DFT results

## NbW2MoSe8 (P3m1)
rVV10 results
remark: without LO-TO splitting
highest Γ-point phonon frequency: 322 1/cm

## trigonal Sn3Ta2Te10 (P-3m1)
r2SCAN+rVV10 results
density of states within about 0.4 eV of the Fermi energy: 0.491 states/eV per atom